Calculated properties

the reactant complex of the gas-phase insertion CoCl2 + SiF2 → Co(SiClF2)Cl, quartet by PBE0-D3(BJ)//ωB97X-D3(BJ) (remark: not checked against measurements) -> enthalpy at 298 K relative to the separated reactants -61.2 kJ/mol
hydrolysis of the Si–Ge bond in the SiGe cluster model Si(GeH3)(OH)2-GeH3 by H2O in aqueous solution, 6 further explicit waters, in pure water, associative path by ωB97M-V/SMD//B3LYP-D4 (remark: this method missed its lab check) -> Gibbs energy of the reactant complex relative to the separated reactants (25 °C) 11.8 kJ/mol, Gibbs energy of the first transition state relative to the separated reactants (Si-O forms, 25 °C) 57.4 kJ/mol, Gibbs energy of the first intermediate relative to the separated reactants (adduct, 25 °C) 52.3 kJ/mol, Gibbs energy of the second transition state relative to the separated reactants (Si-Ge breaks and H transfer, 25 °C) 73.7 kJ/mol, Gibbs energy of the second intermediate relative to the separated reactants (with the bond broken and a new group on the center, 25 °C) 45.4 kJ/mol, Gibbs energy of the product complex relative to the separated reactants (25 °C) -86.0 kJ/mol
antiferrodistortive SrTiO3, substitutional silver impurity at the titanium site (AgTi), charge -2, spin 1/2, about Ci symmetry, nucleus: O with 1 Ti at 1.84 Å, 1 Ag at 2.07 Å and 4 Sr at 2.61 to 2.94 Å, 2.07 Å from the atom with the most spin, mean of 2 alike by HSE06 (remark: some of the distortion may be the host's own) -> principal ¹⁷O hyperfine value (smallest in size) -56.9 MHz, principal ¹⁷O hyperfine value (middle in size) -56.9 MHz, principal ¹⁷O hyperfine value (largest in size) -113 MHz, core-polarization part of the isotropic ¹⁷O hyperfine coupling 15.5 MHz
clean Cu2O(111) surface, etch step CH2F2(g) → CH2F (on 1 Cu) + F (on 1 Cu), with the surface's Cu-Cu and Cu-Cu formed (CH2F2 breaking its C-F bond), 1.24 nm² cell by rev-vdW-DF2//r2SCAN+rVV10 (remark: not checked against measurements; the surface is metastable, as it has a lower form) -> adsorption energy before reaction (negative if bound) -0.30 eV, reaction energy (from the separated reactants to the product) 0.14 eV
single Rh_Ti substitutional defect in the first atomic layer of C54-TiSi2(131) with mixed Si/Ti termination, axes a < b < c by r2SCAN+rVV10 on rescaled rev-vdW-DF2 geometries (remark: the same calculation in rev-vdW-DF2 missed its lab check on pure metals) -> substitution energy (Rh taken from solid Rh, Ti returned to solid Ti) -0.90 eV, segregation energy (from the like site 4.6 Å deep, negative if this site is favored) -1.31 eV
Co in #194, mode I cleavage on (11-20), cut between atomic planes 1.23 Å apart by PBEsol -> largest atomic magnetic moment (at a rigid opening of 0.15 Å) 1.68 μB, largest atomic magnetic moment (at a rigid opening of 0.3 Å) 1.72 μB, largest atomic magnetic moment (at a rigid opening of 0.45 Å) 1.76 μB, largest atomic magnetic moment (at a rigid opening of 0.56 Å) 1.78 μB, largest atomic magnetic moment (at a rigid opening of 0.6 Å) 1.79 μB, largest atomic magnetic moment (at a rigid opening of 0.8 Å) 1.83 μB
the reactant complex of the gas-phase protolysis VCl4 + N2H4 → V(NH2NH)Cl3 + HCl, doublet by ωB97M-V//ωB97X-D3(BJ) (remark: not checked against measurements) -> enthalpy at 298 K relative to the separated reactants -82.3 kJ/mol
a-In–Ga–Zn–O with cation ratio In:Ga:Zn = 1:1:2, O atom (of a hydroxyl; neighbours Ga at 2.07 Å (which has 5 O), In at 2.12 Å (4 O); H at 0.979 Å; 0.98 Å from the defect) at interstitial H (charge +1; as a hydroxyl; nearest metals Ga at 2.5 Å, In at 2.6 Å, In at 2.7 Å, Ga at 2.9 Å and Zn at 3.0 Å), 1 eV broadening, energy scale calibrated to ZnO's measured peak by LAK with a full core hole on r2SCAN geometries (remark: not checked against measurements; a learned potential made the glass) -> peak cross-section of the O K-edge absorption (1st of 2 peaks) 1.38 Mb, peak cross-section of the O K-edge absorption (2nd of 2 peaks) 0.81 Mb
GaAlSb2 in P-4m2, Hf on Ga's site, an ordered alloy by r2SCAN+rVV10 -> distance from the Hf atom to its nearest neighbour, Sb (charge +1) 2.78 Å, displacement of the Hf atom from the lattice site (charge +1) 0.06 Å, distance from the Hf atom to its nearest neighbour, Sb (charge 0) 2.78 Å, displacement of the Hf atom from the lattice site (charge 0) 0.03 Å
the reaction Al(EtCp)Cl2* → AlCl2* + (EtCp)* on Al-terminated NiAl(100) by harmonic transition-state theory on r2SCAN+rVV10//rev-vdW-DF2 (remark: the same calculation in rev-vdW-DF2 missed its lab check on barriers) -> log10 of the backward rate constant in s⁻¹ (300 °C, per site at unit coverages) 8.8, log10 of the reaction probability per collision from the gas (300 °C) 0.0
the reaction Ni(Me-amd)* → Ni* + Me-amd* on Ni/Si-terminated NiSi(010) (axes b < a < c), Me-amd: N,N'-dimethylacetamidinate by RPBE//rev-vdW-DF2 (remark: the barrier may be too low, as DFT didn't follow the whole path) -> activation barrier from the adsorbed reactant 0.39 eV
ZrSiO4 in I41/amd, vacancy of O, net spin 1 μB at charge -1 and 0 μB at charge -2, in a metastable form at charge -1 by DD-r2SCAN (remark: the spin is unsure; a lower electronic state was found) -> transition level above valence band (-1/-2) 6.73 eV, transition level below conduction band (-1/-2) 0.95 eV